bare Co(0001), surface Co atom (bonded to 9 Co, and to 2 C of the adsorbate; 0.2 Å above the adsorbate-free surface's top heavy atom) beside reacted EtI (split into C2H5 (on Co) and I (on Co)), coverage 1.19 per nm² by PBEsol ΔSCF on r2SCAN+rVV10 geometries (remark: its lab check passed, but had no case like this; its calibration, in a metal, may not carry over; other products may be lower; about the mean of a spin-split line) → binding energy of the Co 2p3/2 photoemission line (zero at the Fermi level, calibrated using one measured line) 778.23 eV
HfZrO4 (space group Pc), Al on Zr's site, polar orthorhombic phase, Hf and Zr in alternate (001) planes, charge -1, atom: O with 1 Al at 2.04 Å, 2 Hf at 2.09 to 2.22 Å and 1 Zr at 2.37 Å, 2.0 Å from the defect by HSE06 ΔSCF on r2SCAN geometries (remark: such values missed their lab check) → oxygen 1s core-electron binding energy minus its value at the same site in the defect-free lattice -0.52 eV, O 1s core-level binding energy shift relative to the average over O sites in the perfect crystal -0.29 eV
ScCp2Cl* + AlI₂* → ScCp2* + AlClI₂* on the Al/Sc-terminated Al₃Sc(111) surface by r2SCAN+rVV10//rev-vdW-DF2 (remark: this method puts whole depositions too far uphill) → ΔE of reaction with adsorbates at infinite separation 0.00 eV
bare Ru(0001), HfCl4 adsorbed on a full inhibitor layer of thiophene (bound by thiophene → C4H4S*; 2.5 per nm²), less one molecule per cell,, 1.57 nm² cell by transition-state theory on rev-vdW-DF2//r2SCAN+rVV10 (remark: not checked against measurements; with estimated vibrations) → activation energy of non-dissociative desorption at 250 °C (Arrhenius) 1.37 eV, lg(k_des/s⁻¹), molecular desorption, T = 150 °C 1.2, lg(k_des/s⁻¹), molecular desorption, T = 250 °C 4.4, lg(k_des/s⁻¹), molecular desorption, T = 350 °C 6.5
EtNH2 adsorbed on Si(100)-(2×1), with one H on each dimer atom, molecular adsorption, coverage 0.85 nm⁻² by r2SCAN+rVV10 → Q_Bader(adsorbate), net 0.00 e, change in vacuum level on adsorption -0.29 eV
amorphous Al₂O₃ with 7.2 OH/nm², reaction O-H* + GaMe3 → O-GaMe2* + CH4 (GaMe3 = trimethylgallium) at a full inhibitor layer of aniline (bound by aniline + OH* → C6H6N* + H2O; 4.5 per nm²), less one molecule per cell,, supercell area 1.11 nm², p_gas = 10 Pa by transition-state theory on optB88-vdW//r2SCAN+rVV10 (remark: not checked against measurements; one patch of a glass that a learned potential made; the slab has a lower form; with estimated vibrations) → Arrhenius-form activation energy for release of the gaseous product from the surface at 250 °C 0.13 eV, log10 of the first-order rate constant for desorption of the gaseous product in s⁻¹ at 250 °C 11.2
pristine GaAs (110) facet, C atom (bonded to H and 2 C) of intact adsorbed acetylacetone (enol), θ = 0.74 nm⁻² by r2SCAN ΔSCF on r2SCAN+rVV10 geometries (remark: not checked against measurements; less sure, as electrons probably drifted into a level that the hole pulls down) → C 1s XPS chemical shift vs. C bonded to H and 2 C in the free acetylacetone (Hacac) molecule -0.09 eV, final-state (screening) part of the C 1s shift (relative to C bonded to H and 2 C in gaseous Hacac) -1.60 eV
In₂O₃ in the amorphous phase, In atom (bonded to 5 O; to 6 O without the defect; 2.58 Å from the defect) at an O vacancy holding two H (charge +2; as one H on metal and a hydroxyl; the missing O was bonded to 4 In; nearest metals In at 2.1 Å, In at 2.5 Å, In at 2.8 Å, In at 2.9 Å and In at 3.5 Å) by r²SCAN (remark: not checked against measurements; a learned potential made the glass; without the cell's charged background, about 0.2 eV higher per unit of positive charge; with the core hole its sign may differ) → initial-state In 1s core-level binding energy shift relative to the In average in the defect-free film 0.23 eV, ΔE_B(In 1s, initial state) with respect to the same site in the defect-free cell 0.34 eV
W native oxide, modeled as a-WO₃ with 4.1 OH/nm², reaction O-H* + MoO2Cl2 → O-MoO2Cl* + HCl at a full inhibitor layer of acetic acid (bound by AcOH + OH* → C2H3O2* + H2O; 3.4 per nm²), supercell area 1.46 nm², p_gas = 10 Pa by transition-state theory on r2SCAN+rVV10 (remark: not checked against measurements; an unconfirmed saddle; one patch of a glass that a learned potential made; with estimated vibrations) → log10 of the net rate per site in s⁻¹ at 250 °C, ignoring competing reactions -6.2, log10 of the net rate per site in s⁻¹ at 400 °C, ignoring competing reactions -5.0, log10 of the net rate per site in s⁻¹ at 550 °C, ignoring competing reactions -4.2
ZnO (wurtzite), Ti content 2.08% of cation sites, compensating cation vacancies 2.08% of cation sites, zero stress, one Zn₄₆TiO₄₈ special quasirandom structure (SQS) by LDA (remark: not checked against measurements) → thickness coupling coefficient kt² 7.3 %
indium gallium zinc oxide (space group P2/m), lithium–vacancy defect pair (Li_Zn–V_In), cation-ordered structure, In site coordinated by 6 O, average distance 2.19 Å, total magnetic moment 1 μB for q = -1 and 2 μB for q = -2, metastable configuration for q = -1 by HSE (remark: may be a broken-symmetry spin state; one charge is never the lowest (negative U); from an extrapolated curve; such values missed their lab check) → Franck–Condon relaxation energy in charge state -1 after a vertical transition from charge state -2 0.78 eV, Huang–Rhys S of the final charge state -1 after a vertical transition at the geometry of charge state -2 24
a regular Ga-O bond near the interface of amorphous HfO2 on amorphous InGaZn4O7, 2.1 Å into the amorphous InGaZn4O7 from interface 1, total charge 0, reaction: Ga-O + H2 → Ga-H + H-O by HSE (remark: one path at one site in one model; the products have a lower arrangement; not checked against measurements) → activation energy of the reverse reaction 0.44 eV, energy of reaction (final minus initial state) -0.16 eV
bilayer of WSSe (S-W-Se from the bottom) on MoSe2 midway between AbA BcB and AbA CaC stacking, bottom-up stacking notation, uppercase anions, strained into a commensurate 1×1 cell by r2SCAN+rVV10 (remark: not checked against measurements) → relative energy with respect to AbA BcB stacking 17.24 meV per unit cell, perpendicular distance between facing atomic planes of neighbouring layers 3.293 angstrom, change in electrostatic potential from the bottom vacuum to the top vacuum 668.8 mV
gas-phase reaction Si(CH3)3(OCH3) + Si(OH)2(OSiH3)2 → Si(CH3)3(OSi(OH)(OSiH3)2) + CH3OH, second reactant: a molecular model of a geminal silanol; surface modeled: silica by transition-state theory with Eckart tunneling on PW6B95-D3(BJ)//ωB97X-D3(BJ) (remark: not checked against measurements) → log10 k_HPL at 100 °C (k in cm³/molecule/s) -30.1, log10 k_HPL at 200 °C (k in cm³/molecule/s) -27.4, log10 k_HPL at 300 °C (k in cm³/molecule/s) -25.6, log10 k_HPL at 400 °C (k in cm³/molecule/s) -24.3
zincblende Al₀.₆₇Sc₀.₃₃N with 8.33% Ga cation substitution, zero stress, one Al₂₈Sc₁₆Ga₄N₄₈ special quasirandom structure (SQS) by GGA-PBEsol → lattice parameter a 4.542 angstrom
elemental rhodium (space group Fm3̄m), carbon interstitial defect (Cᵢ) by RPBE + defect scattering theory → dρ_0/dc (c → 0) 1.66 μΩ cm per at.%
single Ru adatom on one pseudomorphic layer of Ni grown on Cu(100) by transition-state theory on r2SCAN+rVV10 with PBEsol's prefactor (remark: not checked against measurements; the adatom is metastable, as it's lower once it enters or rearranges the surface; the added element's arrangement is assumed; the prefactor is assumed, and may be tenfold off) → rate per path of the adatom exchange mechanism with a surface-layer atom at 25 °C 3.9 s⁻¹, rate per path of the adatom exchange mechanism with a surface-layer atom at 100 °C 990 s⁻¹, rate per path of the adatom exchange mechanism with a surface-layer atom at 250 °C 550000 s⁻¹, rate per path of the adatom exchange mechanism with a surface-layer atom at 400 °C 1.8e+07 s⁻¹
4H-carborundum, arsenic–vacancy defect pair (As_Si–V_C), 4H polytype, charge +2, spin 1/2, on the hexagonal site of C and the hexagonal site of Si, about C3v symmetry, nucleus: C with 4 Si at 1.88 to 1.89 Å, 4.78 Å from the atom with the most spin, mean of 3 alike by HSE → ¹³C Fermi contact term a 5.99 MHz, b(¹³C) (where A∥ = a + 2b) 1.10 MHz, atomic spin population (Voronoi partitioning) 0.010 electrons, s-orbital spin population in the atom's PAW sphere 0.001 electrons, integrated p spin density inside the atomic PAW sphere 0.005 electrons
monoclinic P21/c Hf₀.₅Zr₀.₅O₂ with 6.25% cation-site Al doping and 1.56% of O sites vacant for charge compensation, 0% biaxial strain relative to the polar phase's (001) plane, lowest-energy orientation for this phase, one Hf₁₅Zr₁₅Al₂O₆₃ SQS cell by GGA-PBEsol (remark: not checked against measurements) → energy difference from the polar Pca2_1 film, E − E_film(Pca2_1) -41.0 meV per formula unit
monoclinic hafnium(IV) oxide, lithium-for-hafnium substitution (Li_Hf), net spin moment: 1 μB for charge 0, 0 μB for charge -1 by r²SCAN (remark: such barriers missed their lab check, and real ones can be far lower) → classical thermal barrier for electron capture from the 1D configuration-coordinate model, starting charge state 0 1.20 eV
Mo (110), bare, reaction Mo(PhEt)2 → C16H19Mo* + H* (by C-H scission; Mo(PhEt)2 = bis(ethylbenzene)molybdenum) at a full inhibitor layer of acetic acid (bound by AcOH → C2H3O* + O* + ½ H2; 3.9 per nm²), less one molecule per cell,, supercell area 1.54 nm², p_gas = 10 Pa by transition-state theory on rev-vdW-DF2//r2SCAN+rVV10 (remark: not checked against measurements; an unconfirmed saddle; assumes that the H is carried off; the adsorbed precursor is ionized, so this holds only at about one per cell; the inhibitors move aside, over an unknown barrier; with estimated vibrations) → log10 of the net rate per site in s⁻¹ at 150 °C, ignoring competing reactions 4.2, log10 of the net rate per site in s⁻¹ at 250 °C, ignoring competing reactions 4.1, log10 of the net rate per site in s⁻¹ at 350 °C, ignoring competing reactions 4.1
interstitial chlorine in amorphous indium gallium zinc oxide (In:Ga:Zn = 2:1:2), charge -1, as a chloride ion, with Cl bonded to Zn at 2.57 Å, In at 2.58 Å by r²SCAN (remark: a learned potential made the glass) → highest harmonic frequency from a partial Hessian of the defect atoms only 232 cm⁻¹, Bader charge of that Cl -0.70 e
atomic Cl adsorbed on Al-terminated θ-CuAl2(001) precovered with 5.5 Cl per nm², 1.46 nm² cell by r2SCAN+rVV10//rev-vdW-DF2 (remark: the same calculation in rev-vdW-DF2 missed its lab check on clean surfaces) → adsorption energy E_ads (negative = bound) -3.42 eV, E_ads − E_ads(clean surface), positive if weaker 0.49 eV
the reaction Si(CH3)2(N(C(CH3)(NCH3))(CH3))* → Me-amd* + Si(CH3)2* on Ni(111), Me-amd: N,N'-dimethylacetamidinate by RPBE//rev-vdW-DF2 (remark: not checked against measurements) → ΔE of reaction with adsorbates at infinite separation -0.20 eV